{"formula": "LiBaSb", "sg": "P6₃/mmc", "xc": "r²SCAN", "volumetric heat capacity at 298 K in the harmonic approximation (r2SCAN) [MJ/(m³·K)]": 1.21}